rhombohedral ScAlN₂ in R3̄m, rhombohedral by PET-OMAD-S+D3(BJ) (machine-learned potential) => average volume per atom 9.5 Å³ per atom
tetragonal Mn₂PtPd in P4/mmm, tetragonal by revPBE (remark: not the ground state) => net magnetization 2.25 Bohr magnetons per atom
rhombohedral TiCuAl₂ in R3m, rhombohedral by EAM (force field) => elastic stiffness coefficient c44 27.17 GPa, polycrystalline Poisson's ratio ν (Hill average) 0.334, longitudinal acoustic velocity (polycrystalline average) 5.367 km/s, polycrystalline shear wave velocity 2.681 km/s, θ_D from elastic constants 356.0 K
monoclinic Mo₃CrN₄ in P2/m, monoclinic by GGA-PBE (remark: doubtful) => average volume per atom 9.6 Å³ per atom